Relaxed structures from a DFT study of the reaction Se-Se + H2 → Se-H + H-Se of one molecule with one Se-Se bond in amorphous As2Se3

They can include metastable forms, forms that only their symmetry keeps from distorting, and reference structures, such as a clean host or a free molecule. Many lattices were held, and may come from another functional. Learned potentials proposed many of the starting structures, and made any amorphous part.

A cell of the film after the reaction (42 As, 2 H and 63 Se atoms), relaxed in r2SCAN+rVV10:
107
Lattice="14.5359 -0.3876 0.4641 -0.3827 14.5631 0.4318 0.491 0.4593 14.5734" pbc="T T T"
Se 4.6 5.953 0.415
Se 1.113 1.796 0.571
As 2.095 14.35 0.933
Se 1.476 8.1 1.073
As 7.198 1.097 1.352
Se 11.296 6.84 1.654
Se 8.551 12.741 1.799
As 6.211 12.081 1.873
Se 5.96 3.005 2.149
As 5.738 8.712 2.228
Se 2.881 11.174 2.164
As 12.889 5.131 2.324
As 12.727 8.722 2.285
Se 1.714 5.023 2.413
As 9.208 3.754 2.474
As 2.011 2.593 2.631
Se 7.63 7.237 2.585
Se 10.886 10.27 2.617
As 12.627 12.017 2.593
As 4.059 5.514 2.729
Se 5.345 14.084 2.925
Se 8.829 1.438 3.106
Se 11.489 3.425 3.3
Se 4.016 7.754 3.635
Se 6.208 10.542 3.762
Se 11.718 13.9 3.755
As 1.379 11.215 4.048
Se 0.125 2.284 4.093
Se 13.466 8.286 4.536
Se 1.812 13.521 4.64
As 7.036 6.51 4.817
Se 8.858 5.007 5.311
As 11.477 7.146 5.342
As 1.29 3.834 5.548
Se 9.264 11.555 5.618
Se 2.77 10.156 5.742
Se 8.062 8.475 5.801
Se 12.583 5.081 5.978
As 12.245 13.8 6.13
Se 6.779 14.049 6.119
Se 10.423 0.205 6.168
Se 3.128 2.321 6.158
As 4.869 12.55 6.291
Se 1.255 7.011 6.387
As 11.513 11.429 6.459
Se 4.615 5.837 6.979
As 1.339 13.426 6.99
Se 10.654 2.331 7.115
As 8.065 12.535 7.471
Se 8.458 5.31 7.604
Se 11.237 8.03 7.583
Se 14.011 9.649 7.685
As 1.648 11.048 7.657
Se 6.117 11.054 7.754
As 8.854 7.716 7.922
Se 14.563 3.255 8.026
As 13.847 5.577 7.957
Se 3.508 13.606 8.026
Se 5.624 2.029 8.194
As 2.642 6.498 8.243
As 3.375 2.923 8.484
As 5.821 7.145 8.608
Se 3.809 8.587 8.788
Se 11.225 11.905 8.804
Se 1.769 1.21 9.372
As 10.614 2.105 9.561
H 14.124 12.948 9.645
Se 11.497 4.356 9.699
As 12.852 10.291 9.686
Se 7.737 14.398 9.866
Se 5.512 5.33 10.157
As 7.969 10.723 10.217
As 6.706 1.588 10.307
Se 8.556 3.168 10.299
Se 14.42 11.911 10.655
Se 0.5 4.79 10.803
As 1.853 9.29 10.849
As 1.072 2.49 11.347
As 6.777 12.68 11.252
Se 8.826 6.486 11.543
Se 6.427 9.338 11.508
Se 3.138 11.315 11.47
H 12.453 13.45 11.576
Se 9.835 10.057 11.654
As 3.894 0.669 11.812
Se 3.355 3.068 11.849
As 12.675 4.5 11.866
Se 11.046 13.517 12.047
Se 2.986 7.601 12.062
As 6.551 6.028 12.202
Se 12.249 2.257 12.561
As 8.339 8.52 12.783
Se 6.751 3.783 13.019
Se 14.576 8.974 13.054
Se 7.902 13.362 13.281
Se 1.566 14.266 13.374
As 1.123 7.509 13.648
Se 3.945 10.767 13.566
As 11.566 11.959 13.787
Se 5.089 0.682 13.948
As 9.143 11.682 14.499
Se 10.088 4.091 14.675
As 5.064 3.963 14.751
Se 13.799 4.367 14.846
As 1.927 10.873 14.91
As 12.044 2.711 14.967
Se 12.517 13.697 15.167

A cell of the film after the reaction (42 As, 2 H and 63 Se atoms), relaxed in r2SCAN+rVV10:
107
Lattice="14.5359 -0.3876 0.4641 -0.3827 14.5631 0.4318 0.491 0.4593 14.5734" pbc="T T T"
Se 4.596 5.934 0.387
Se 1.147 1.765 0.567
As 2.133 14.322 0.91
Se 1.471 8.078 1.049
As 7.202 1.078 1.328
Se 11.304 6.809 1.609
As 6.229 12.056 1.841
Se 8.571 12.716 1.761
Se 5.954 2.98 2.121
Se 2.886 11.145 2.143
As 5.741 8.687 2.201
As 12.888 5.107 2.313
As 12.725 8.695 2.252
Se 1.735 4.989 2.412
As 9.205 3.732 2.458
As 2.029 2.559 2.638
Se 7.626 7.205 2.568
Se 10.888 10.246 2.601
As 12.636 11.988 2.568
As 4.078 5.496 2.708
Se 5.354 14.055 2.893
Se 8.821 1.419 3.094
Se 11.481 3.412 3.301
Se 4.013 7.739 3.604
Se 6.209 10.522 3.73
Se 11.729 13.89 3.698
As 1.379 11.188 4.026
Se 0.124 2.271 4.079
Se 13.477 8.226 4.491
Se 1.785 13.499 4.62
As 7.038 6.503 4.81
Se 8.849 4.987 5.312
As 11.485 7.107 5.321
As 1.277 3.829 5.537
Se 9.222 11.582 5.542
Se 2.772 10.145 5.726
Se 8.081 8.469 5.773
Se 12.59 5.049 5.98
Se 10.423 0.195 6.119
Se 3.124 2.324 6.137
As 12.235 13.767 6.077
Se 6.751 14.073 6.116
As 4.85 12.558 6.272
Se 1.238 7.006 6.407
As 11.472 11.402 6.38
Se 4.611 5.843 6.966
As 1.321 13.412 6.976
Se 10.686 2.299 7.109
As 8.051 12.537 7.421
Se 8.453 5.31 7.602
Se 11.251 8.004 7.558
Se 13.984 9.692 7.58
As 1.623 11.037 7.63
Se 6.106 11.051 7.721
As 8.866 7.715 7.898
Se 14.567 3.232 8.024
As 13.838 5.55 7.968
Se 3.494 13.608 8.005
Se 5.621 2.039 8.169
As 2.641 6.484 8.247
As 3.366 2.918 8.465
As 5.816 7.152 8.595
Se 11.191 11.89 8.727
Se 3.796 8.579 8.783
Se 1.776 1.192 9.351
As 10.611 2.057 9.553
As 12.832 10.293 9.604
Se 11.498 4.303 9.709
H 13.92 13.024 9.719
Se 7.722 14.381 9.835
Se 5.516 5.329 10.138
As 7.976 10.703 10.16
As 6.692 1.577 10.28
Se 8.558 3.139 10.276
Se 14.378 11.924 10.588
Se 0.491 4.757 10.802
As 1.824 9.275 10.827
As 6.782 12.652 11.206
As 1.082 2.459 11.335
Se 3.109 11.301 11.438
Se 8.837 6.473 11.516
Se 6.432 9.32 11.453
Se 9.841 10.05 11.608
As 3.905 0.649 11.78
Se 3.366 3.048 11.824
As 12.669 4.437 11.88
Se 11.379 13.392 11.899
Se 2.955 7.585 12.038
As 6.562 6.019 12.182
H 9.962 13.761 12.285
Se 12.28 2.187 12.58
As 8.343 8.514 12.739
Se 6.761 3.772 12.993
Se 14.557 8.968 13.04
Se 7.942 13.34 13.235
Se 1.583 14.251 13.356
Se 3.931 10.753 13.53
As 1.095 7.496 13.628
As 11.626 11.908 13.739
Se 5.117 0.662 13.907
As 9.176 11.663 14.452
As 5.065 3.944 14.717
Se 10.099 4.052 14.662
Se 13.808 4.318 14.853
As 1.924 10.854 14.893
As 12.049 2.666 14.978
Se 12.585 13.645 15.111

A cell of the film after the reaction (42 As, 2 H and 63 Se atoms), relaxed in r2SCAN+rVV10:
107
Lattice="14.4986 0.0658 0.3982 0.066 14.5726 -0.5141 0.3982 -0.5143 14.3585" pbc="T T T"
Se 7.204 10.011 -0.133
H 4.789 6.547 0.156
As 11.647 3.478 0.305
Se 3.431 5.953 0.422
Se 7.618 3.267 0.531
Se 8.449 13.593 0.5
As 1.067 13.819 0.552
Se 12.329 7.031 0.848
Se 0.322 11.626 1.341
Se 3.348 13.918 1.339
As 14.373 5.88 1.407
Se 10.869 1.537 1.514
As 8.851 8.547 1.494
Se 13.564 3.601 1.745
Se 2.268 3.016 1.761
As 4.359 4.21 1.784
Se 10.006 10.585 1.795
Se 3.742 10.137 1.98
As 6.915 12.925 2.233
As 8.845 2.385 2.479
As 9.673 4.734 2.827
As 3.438 7.894 2.928
Se 6.789 8.443 2.858
Se 1.079 8.381 2.997
Se 11.566 13.197 3.141
Se 5.921 0.521 3.25
As 2.299 14.324 3.462
As 5.343 10.446 3.723
Se 14.473 6.397 3.771
Se 10.09 7.853 3.778
As 13.845 12.586 3.765
Se 7.541 5.123 3.857
As 2.024 3.529 4.134
Se 3.982 4.974 4.101
Se 8.206 13.035 4.281
Se 11.157 4.474 4.713
As 7.987 7.379 4.726
Se 13.135 10.535 4.809
Se 3.699 12.868 4.752
Se 13.682 1.699 4.944
As 10.942 11.615 4.893
Se 3.215 1.628 5.119
As 11.24 2.113 5.124
Se 4.306 8.785 5.109
As 6.576 0.135 5.631
As 1.804 11.592 5.585
Se 7.818 2.185 5.768
Se 7.732 10.417 6.47
Se 11.158 13.331 6.609
As 2.122 4.386 7.039
Se 2.53 6.73 6.981
Se 0.779 13.336 6.962
As 6.076 11.958 7.197
As 13.887 2.1 7.312
Se 11.133 6.798 7.316
Se 14.221 4.502 7.485
Se 2.962 10.718 7.504
Se 11.501 2.362 7.555
Se 8.209 4.838 7.76
Se 14.226 8.807 7.758
Se 7.599 13.744 7.936
Se 10.829 10.05 8.001
As 8.183 2.446 8.148
Se 3.805 -0.063 8.336
As 12.2 12.03 8.341
As 7.923 8.983 8.454
As 0.959 7.215 8.75
As 2.365 12.791 8.712
Se 5.519 8.721 8.838
As 12.175 8.288 8.937
As 10.251 5.279 8.957
Se 5.972 2.502 9.095
Se 2.753 4.035 9.374
As 5.637 11.004 9.525
As 5.744 0.195 9.787
Se 2.313 8.651 10.135
Se 7.948 10.712 10.127
Se 11.184 13.285 10.131
As 0.764 3.103 10.255
Se 9.382 6.936 10.55
Se 14.111 11.03 10.619
Se 5.116 5.855 10.784
Se 1.493 0.855 10.909
As 13.284 13.216 11.371
Se 8.972 3.667 11.502
Se 12.408 5.215 11.634
As 3.13 6.906 11.658
As 3.999 13.616 11.668
As 6.433 7.635 11.876
Se 8.158 0.249 12.146
As 10.121 5.599 12.434
Se 1.306 3.866 12.477
Se 11.927 8.796 12.593
Se 1.938 12.673 12.63
Se 4.398 8.586 12.84
Se 5.814 12.464 12.781
Se 12.916 1.566 12.863
As 13.444 6.95 12.939
As 13.833 10.29 12.918
Se 4.501 1.2 13.058
As 0.753 1.581 13.124
As 9.497 1.992 13.142
H 6.762 4.953 13.076
Se 12.717 12.331 13.564
Se 7.275 6.186 13.704
As 6.547 0.088 13.982
As 9.53 10.869 13.998

A cell of the film with the gas or its products, at a minimum along the reaction's path (42 As, 2 H and 63 Se atoms), relaxed in r2SCAN+rVV10:
107
Lattice="14.1079 -0.1771 -0.0477 -0.1862 14.6482 0.2747 -0.0532 0.2652 14.6009" pbc="T T T"
As 3.088 11.685 0.296
As 9.63 6.164 0.711
Se 4.696 9.92 0.691
Se 0.156 6.054 0.768
As 10.653 12.562 0.819
Se 2.387 6.841 0.915
Se 8.547 0.658 1.292
Se 2.595 0.461 1.394
As 4.687 1.715 1.382
As 12.377 0.75 1.488
Se 12.416 11.192 1.689
Se 10.342 8.165 1.812
Se 6.33 6.406 1.93
Se 3.96 3.95 1.995
As 0.153 12.989 1.958
Se 8.745 11.543 2.073
Se 5.495 13.278 2.104
Se 1.714 11.15 2.216
As 10.353 1.523 2.744
Se 13.566 2.482 2.682
As 6.951 8.43 3.084
H 0.718 8.511 3.079
As 7.699 13.652 3.121
H 1.231 8.015 3.301
As 11.947 7.412 3.481
As 7.597 5.144 3.645
Se 11.051 5.189 3.664
Se 4.756 9.409 3.76
As 1.071 1.28 3.915
As 4.154 13.404 4.114
Se 4.279 1.192 4.342
Se -0.066 13.691 4.278
Se 3.294 6.6 4.563
Se 10.251 14.404 4.596
As 6.595 1.678 5.043
As 1.93 4.632 4.989
Se 7.474 7.116 5.036
Se 13.824 10.373 5.139
Se 6.093 4.055 5.206
Se 10.847 8.685 5.223
As 12.264 4.43 5.647
Se 5.862 12.821 5.704
Se 0.087 6.054 5.763
As 2.035 10.604 5.922
Se 9.486 2.653 6.034
Se 0.158 1.789 6.131
Se 5.138 9.317 6.057
As 12.921 8.624 6.492
As 10.931 0.875 6.738
As 3.782 7.41 6.792
Se 3.052 4.028 7.004
Se 11.111 5.716 7.344
Se 6.362 1.269 7.432
As 2.168 1.797 7.441
As 10.99 11.537 7.373
As 4.602 14.077 7.375
Se 1.919 8.834 7.541
Se 8.639 10.846 7.478
Se 1.692 12.431 7.507
As 9.758 3.884 8.154
Se 9.128 14.2 8.241
Se 12.109 9.744 8.49
Se 6.53 8.372 8.604
As 8.94 8.758 8.62
As 13.785 3.989 8.867
Se 11.35 2.332 9.013
Se 5.124 12.592 9.212
Se 1.157 6.135 9.401
Se 12.749 14.016 9.391
Se 1.16 2.3 9.545
As 2.857 11.729 9.489
As 10.655 12.773 9.467
Se 6.173 4.387 10.167
Se 3.909 7.332 10.399
Se 9.388 6.079 10.51
Se 1.992 13.713 10.624
Se 6.495 0.717 10.736
Se 8.998 9.756 10.837
As 8.571 1.988 10.903
As 6.176 8.054 10.936
Se 12.817 4.306 11.048
As 13.898 12.603 10.963
As 4.136 5.092 11.307
As 7.59 13.411 11.556
As 0.641 5.883 11.707
Se 5.52 10.211 11.803
Se 9.702 0.094 11.872
As 7.587 5.284 11.926
Se 13.757 7.883 11.865
As 10.086 7.904 12.008
As 13.157 1.248 12.251
Se 8.467 3.284 12.948
Se 1.122 2.464 12.99
As 3.834 9.093 13.218
Se 1.935 10.598 13.185
Se 13.367 13.567 13.16
As 2.558 0.632 13.526
Se 4.538 1.994 13.502
Se 5.085 5.724 13.456
Se 9.952 11.52 13.473
Se 8.365 7.804 13.708
Se 6.564 13.217 13.754
Se 11.497 5.825 13.943
Se 11.713 2.057 14.043
As 12.917 7.792 14.114
As 7.663 11.181 14.381
As 3.011 5.006 14.525

A cell of the film with the gas or its products, at a minimum along the reaction's path (42 As, 2 H and 63 Se atoms), relaxed in r2SCAN+rVV10:
107
Lattice="14.1079 -0.1771 -0.0477 -0.1862 14.6482 0.2747 -0.0532 0.2652 14.6009" pbc="T T T"
As 3.174 5.053 0.205
As 3.064 11.713 0.251
As 9.854 6.055 0.639
As 10.534 12.515 0.791
Se 0 7.645 0.882
H 2.173 7.637 0.873
Se 4.877 10.242 0.888
H 0.349 9.064 1.149
Se 2.529 0.408 1.388
Se 8.505 0.654 1.377
As 4.6 1.709 1.408
Se 3.49 7.131 1.383
As 12.346 0.732 1.469
Se 12.352 11.149 1.628
Se 10.402 8.117 1.748
As 0.085 12.937 1.94
Se 6.741 6.189 2.127
Se 8.686 11.523 2.123
Se 3.876 3.903 2.162
Se 1.708 11.118 2.178
Se 5.457 13.349 2.171
Se 13.562 2.415 2.695
As 10.355 1.482 2.789
As 7.678 13.617 3.189
As 7.123 8.258 3.33
As 12.012 7.451 3.448
Se 11.176 5.188 3.543
As 1.025 1.178 3.94
Se 4.892 9.298 3.884
As 7.772 5 4.021
As 4.082 13.41 4.157
Se -0.125 13.595 4.27
Se 4.199 1.181 4.416
Se 10.288 14.332 4.607
Se 3.219 6.613 4.715
As 1.862 4.619 5.058
Se 13.886 10.201 5.065
As 6.516 1.607 5.153
Se 10.82 8.668 5.187
Se 6.034 3.975 5.352
Se 7.448 7 5.352
As 12.213 4.408 5.604
Se 0.025 6.038 5.797
Se 5.75 12.77 5.767
Se 9.444 2.571 5.994
As 2.03 10.501 6.003
Se 0.09 1.721 6.144
Se 5.122 9.207 6.196
As 12.855 8.577 6.497
As 10.899 0.817 6.717
As 3.716 7.347 6.959
Se 2.91 4.005 7.118
Se 10.951 5.7 7.215
As 10.898 11.539 7.314
As 4.488 14.011 7.448
Se 6.245 1.194 7.533
As 2.088 1.735 7.483
Se 8.55 10.848 7.486
Se 1.577 12.347 7.539
Se 1.857 8.776 7.67
As 9.71 3.828 8.101
Se 9.071 14.216 8.262
Se 12.046 9.772 8.438
As 8.88 8.712 8.535
Se 6.464 8.385 8.75
As 13.889 4.004 8.89
Se 11.378 2.378 8.97
Se 4.986 12.54 9.296
As 10.588 12.742 9.436
Se 12.684 13.976 9.396
As 2.72 11.649 9.534
Se 1.1 2.212 9.604
Se 1.434 5.956 9.583
Se 5.956 4.359 10.217
Se 9.263 5.956 10.346
Se 1.888 13.611 10.728
Se 6.471 0.678 10.771
As 8.575 1.919 10.802
Se 3.968 7.512 10.8
Se 9.14 9.656 10.76
Se 12.749 4.452 10.961
As 6.324 8.086 11.1
As 13.747 12.631 11.074
As 4.097 5.168 11.548
Se 13.643 8.069 11.58
As 7.583 13.379 11.59
As 0.499 6.044 11.778
As 10.109 7.703 11.845
As 7.536 5.196 11.869
Se 5.878 10.305 11.99
Se 9.533 14.711 12.094
As 13.095 1.435 12.292
Se 8.483 3.217 12.838
Se 1.059 2.625 13.088
Se 2.247 10.357 13.182
Se 13.268 13.744 13.207
As 2.449 0.727 13.524
Se 4.452 2.049 13.541
As 4.272 9.102 13.517
Se 9.865 11.472 13.453
Se 5.26 5.559 13.642
Se 8.499 7.649 13.67
As 12.464 8.203 13.7
Se 6.551 13.232 13.777
Se 11.777 5.888 13.87
Se 11.624 2.156 14.103
As 7.53 11.119 14.346

A cell of the film after the reaction (42 As, 2 H and 63 Se atoms), relaxed in r2SCAN+rVV10:
107
Lattice="14.1079 -0.1771 -0.0477 -0.1862 14.6482 0.2747 -0.0532 0.2652 14.6009" pbc="T T T"
As 3.091 5.09 0.229
As 3.093 11.714 0.307
As 9.902 6.059 0.611
Se 0.121 7.515 0.776
As 10.531 12.511 0.793
Se 4.908 10.245 0.923
H 0.597 8.907 0.968
Se 2.523 0.448 1.376
Se 8.502 0.658 1.366
As 12.357 0.726 1.425
As 4.58 1.77 1.431
Se 3.173 7.237 1.353
Se 12.375 11.133 1.57
Se 10.482 8.131 1.682
H 4.566 6.979 1.827
As 0.1 12.917 1.927
Se 8.686 11.533 2.134
Se 3.837 3.969 2.186
Se 6.857 6.239 2.165
Se 1.702 11.088 2.198
Se 5.453 13.4 2.164
Se 13.565 2.408 2.665
As 10.372 1.469 2.758
As 7.696 13.631 3.196
As 12.072 7.464 3.4
As 7.22 8.28 3.433
Se 11.213 5.206 3.487
As 1.015 1.167 3.916
Se 4.959 9.303 3.888
As 7.815 5.013 4.094
As 4.069 13.431 4.139
Se -0.146 13.588 4.249
Se 4.182 1.195 4.435
Se 10.288 14.311 4.561
Se 3.224 6.602 4.717
As 1.85 4.617 5.036
As 6.512 1.597 5.139
Se 10.843 8.658 5.131
Se 13.879 10.211 5.081
Se 6.046 3.971 5.353
Se 7.425 6.986 5.449
As 12.209 4.411 5.561
Se 0.019 6.043 5.778
Se 5.726 12.77 5.757
Se 9.463 2.526 5.958
As 2.029 10.494 6.006
Se 0.073 1.725 6.114
Se 5.111 9.213 6.207
As 12.851 8.566 6.486
As 10.905 0.788 6.746
As 3.713 7.341 6.96
Se 2.901 3.984 7.092
Se 10.918 5.69 7.164
As 10.879 11.517 7.323
As 2.074 1.712 7.445
As 4.489 14.018 7.45
Se 6.262 1.19 7.521
Se 8.53 10.829 7.468
Se 1.585 12.339 7.545
Se 1.848 8.763 7.667
As 9.693 3.807 8.049
Se 9.061 14.195 8.279
Se 12.009 9.731 8.433
As 8.833 8.693 8.524
As 13.932 3.995 8.837
Se 6.411 8.422 8.776
Se 11.375 2.362 8.909
Se 4.998 12.555 9.302
As 10.577 12.718 9.448
Se 12.674 13.95 9.386
Se 1.489 5.908 9.549
As 2.736 11.653 9.538
Se 1.1 2.187 9.572
Se 5.85 4.409 10.283
Se 9.178 5.899 10.345
Se 1.891 13.613 10.721
Se 6.476 0.703 10.768
Se 9.118 9.613 10.756
As 8.562 1.961 10.87
Se 12.748 4.462 10.882
Se 3.929 7.604 10.862
As 6.313 8.121 11.127
As 13.754 12.628 11.074
Se 13.674 8.059 11.521
As 4.025 5.26 11.624
As 7.585 13.401 11.598
As 0.501 6.029 11.726
As 10.122 7.644 11.794
As 7.465 5.217 11.918
Se 5.877 10.331 12.031
Se 9.519 14.738 12.141
As 13.108 1.437 12.258
Se 8.375 3.237 12.918
Se 1.069 2.643 13.049
Se 2.272 10.403 13.192
Se 13.284 13.76 13.195
Se 9.855 11.487 13.447
As 2.479 0.766 13.511
Se 4.462 2.118 13.564
Se 8.551 7.663 13.645
As 4.251 9.098 13.552
Se 5.195 5.658 13.717
As 12.548 8.168 13.676
Se 11.801 5.866 13.819
Se 6.531 13.239 13.775
Se 11.641 2.165 14.066
As 7.51 11.125 14.336

A cell of the film with the gas or its products, at a minimum along the reaction's path (42 As, 2 H and 63 Se atoms), relaxed in r2SCAN+rVV10:
107
Lattice="14.635 -0.0197 0.0833 -0.0248 14.6683 -0.4297 0.09 -0.4382 14.8518" pbc="T T T"
Se 7.494 6.155 -0.119
Se 5.544 11.885 -0.077
As 1.996 4.832 -0.039
As 10.474 9.565 0.262
Se 2.471 13.725 0.512
Se 4.059 5.951 0.569
Se 11.875 11.463 0.636
As 3.293 11.461 0.67
Se 13.684 9.964 0.864
Se 7.545 0.517 1.112
As 9.176 13.498 1.313
As 6.917 10.617 1.493
As 10.393 1.961 1.746
Se 12.675 6.536 2.005
Se 12.484 3.151 2.092
As 10.268 6.682 2.064
Se 6.149 3.463 2.316
Se 0.302 1.112 2.448
Se 0.96 7.931 2.377
Se 10.098 9.054 2.606
As 1.939 14.205 2.803
As 13.328 8.705 2.913
Se 0.606 12.183 2.902
Se 8.035 12.184 2.976
Se 10.558 0.105 3.317
As 7.095 1.455 3.313
Se 6.759 7.25 3.298
Se 5.22 -0.042 3.549
Se 2.813 3.144 3.463
As 2.198 9.28 3.98
As 4.842 4.236 4.199
Se 10.071 5.579 4.197
As 12.602 3.215 4.486
Se 14.393 4.832 4.485
As 13.785 1.015 4.637
Se 12.373 11.843 4.647
As 7.683 5.592 4.795
As 7.472 8.915 4.924
Se 3.007 7.316 5.139
As 0.049 12.143 5.226
As 4.055 0.866 5.449
As 1.618 3.798 5.496
Se 0.663 9.838 5.755
Se 5.545 10.061 5.773
Se 5.621 2.688 5.915
Se 11.291 8.504 5.911
Se 0.678 1.719 6.26
As 9.655 2.44 6.403
Se 9.342 11.567 6.355
Se 4.852 13.703 6.427
Se 8.352 0.357 6.523
Se 7.791 7.215 6.616
As 11.599 10.78 6.658
As 3.91 8.671 6.933
As 11.886 -0.156 7.026
As 12.676 5.412 7.463
As 9.671 13.672 7.563
As 12.814 7.835 7.659
Se 8.458 3.966 7.883
Se 11.32 1.975 8.053
Se 5.212 6.984 8.094
Se 0.314 5.304 8.231
H 9.921 9.102 8.234
Se 3.38 13.583 8.258
Se 13.319 13.723 8.339
As 3.696 4.329 8.475
As 6.837 2.329 8.668
H 10.134 8.968 8.94
Se 5.41 10.956 9.037
Se 11.563 6.551 9.268
As 7.358 9.578 9.344
As 7.111 13.806 9.436
Se 3.318 6.465 9.55
Se 2.306 2.635 9.59
As 14.659 3.339 9.693
Se 5.605 4.006 9.916
As 4.875 0.26 10.069
As 9.046 11.32 10.08
As 11.752 13.756 10.203
Se 1.581 9.65 10.251
Se 8.053 1.311 10.474
As 12.323 10.276 10.708
As 0.234 7.749 11.041
Se 7.611 6.54 11.096
Se 4.631 11.338 11.228
Se 6.632 8.671 11.427
Se 7.813 12.812 11.511
Se 12.516 1.15 11.614
Se 10.132 9.852 11.632
Se 13.003 12.37 11.698
Se 10.132 4.642 11.92
As 3.313 9.393 11.88
Se 14.467 4.147 11.996
Se 4.164 -0.116 12.315
As 2.029 5.016 12.346
Se 13.238 8.918 12.449
As 3.966 2.262 12.664
As 10.539 1.418 12.991
As 9.064 6.546 12.988
Se 1.363 7.226 13.105
Se 2.189 10.902 13.42
As 5.628 5.075 13.502
Se 6.129 2.731 13.625
Se 11.132 3.609 13.795
Se 8.462 10.13 14.442
Se 2.596 2.066 14.634
Se 11.498 0.221 14.838

A cell of the film with the gas or its products, at a minimum along the reaction's path (42 As, 2 H and 63 Se atoms), relaxed in r2SCAN+rVV10:
107
Lattice="14.635 -0.0197 0.0833 -0.0248 14.6683 -0.4297 0.09 -0.4382 14.8518" pbc="T T T"
Se 5.524 12.044 -0.166
As 2.175 4.994 -0.123
As 10.423 9.546 0.117
Se 4.272 6.108 0.395
Se 11.829 11.438 0.526
As 3.286 11.491 0.534
Se 2.333 13.704 0.471
Se 13.629 9.935 0.805
Se 7.52 0.654 1.019
As 9.14 13.604 1.127
As 6.892 10.696 1.322
As 10.35 2.118 1.787
As 10.306 6.638 2.018
Se 12.71 6.508 2.144
Se 12.497 3.143 2.279
Se 6.081 3.542 2.285
Se 0.909 7.97 2.343
Se 0.351 1.129 2.544
Se 10.099 9.031 2.474
Se 8.071 12.23 2.785
As 1.922 14.116 2.796
As 13.277 8.747 2.892
Se 0.477 12.17 2.925
Se 6.758 7.242 3.14
Se 10.558 0.114 3.156
As 7.053 1.522 3.241
Se 5.186 0.007 3.429
Se 2.788 3.26 3.512
As 2.134 9.334 3.93
As 4.845 4.289 4.238
Se 10.057 5.641 4.199
Se 14.362 4.835 4.586
As 12.625 3.159 4.666
As 7.646 5.591 4.666
Se 12.308 11.868 4.75
As 13.882 1.004 4.765
As 7.475 8.922 4.755
Se 3.024 7.365 5.01
As 4.028 0.866 5.36
As 14.639 12.094 5.354
As 1.626 3.872 5.581
Se 5.572 10.107 5.589
Se 0.601 9.789 5.737
Se 5.605 2.657 5.875
Se 11.101 8.585 6.09
As 9.668 2.444 6.32
Se 9.235 11.662 6.269
Se 0.768 1.763 6.372
Se 4.857 13.732 6.361
Se 8.305 0.406 6.474
Se 7.723 7.24 6.477
As 3.939 8.74 6.771
As 11.438 10.864 6.765
As 11.877 -0.105 7.02
As 9.627 13.732 7.503
As 12.569 5.516 7.599
Se 8.416 4.005 7.685
As 12.709 7.949 7.763
Se 5.227 7.031 7.906
Se 11.258 2.013 8.055
Se 0.251 5.427 8.249
Se 3.417 13.653 8.213
As 3.743 4.396 8.379
Se 13.245 13.784 8.39
As 6.833 2.406 8.657
Se 5.485 10.94 8.916
As 7.428 9.506 9.213
Se 3.283 6.549 9.361
Se 11.518 6.697 9.431
As 7.159 13.849 9.364
Se 2.362 2.726 9.528
As 0.074 3.438 9.588
Se 5.682 4.207 9.825
As 9.052 11.258 9.948
As 4.93 0.317 10.018
Se 1.696 9.706 10.107
H 9.293 5.292 10.156
As 11.67 14.027 10.234
Se 8.085 1.357 10.436
H 6.52 7.176 10.511
As 12.44 10.512 10.637
As 0.28 7.899 10.977
Se 4.726 11.401 11.081
Se 8.727 4.593 11.332
Se 6.833 8.417 11.256
Se 10.25 9.788 11.386
Se 7.889 12.81 11.406
Se 12.643 1.359 11.62
As 3.425 9.473 11.757
Se 12.832 12.597 11.773
Se 14.59 4.183 11.988
Se 4.231 -0.034 12.277
As 2.124 5.145 12.263
Se 13.38 9.191 12.395
As 4.059 2.346 12.606
As 9.206 6.489 12.735
As 10.666 1.962 12.883
Se 1.407 7.336 13.028
Se 11.498 5.906 13.255
Se 2.234 10.966 13.26
As 5.875 5.156 13.385
Se 6.227 2.794 13.596
Se 11.594 3.78 14.216
Se 8.424 10.126 14.267
Se 2.689 2.212 14.582
Se 7.886 5.7 14.622
Se 11.4 0.565 14.717
